Calculated properties

ZrY3K3S8 (R-3m) by r²SCAN+rVV10 → electron mass (in the ab plane) 0.63 m_e, electron mass (along c) 1.6 m_e
Ba2VO9P2 (C2/c) by r²SCAN+U → electron mass (at 5° from a) 33 m_e, electron mass (along b) 34 m_e
Li2H2Te (Immm) by r²SCAN → electron mass (along a) 0.20 m_e, electron mass (along b) 0.53 m_e, electron mass (along c) 0.86 m_e
Cu2BaRb2H6 (C2/m) by r²SCAN → electron mass (along c) 0.33 m_e, electron mass (along b) 0.60 m_e, electron mass (normal to the bc plane) 1.4 m_e
GdKSiTe4 (P2_1) by r²SCAN+rVV10 → electron mass (along b) 0.62 m_e, electron mass (along a) 1.1 m_e, electron mass (normal to the ab plane) 28 m_e
RuHg3O2F6 (P-3m1) by r²SCAN+rVV10 → electron mass (in the ab plane) 24 m_e
Nb2CaF12 (C2) by r²SCAN+rVV10 → electron mass (at 3° from c) 13 m_e
AgK2SbCl6 (P-1) by r²SCAN+rVV10 → electron mass (at 16° from [101]) 0.44 m_e, electron mass (at 20° from the normal to the ac plane) 0.60 m_e, electron mass (at 15° from [10−1]) 0.65 m_e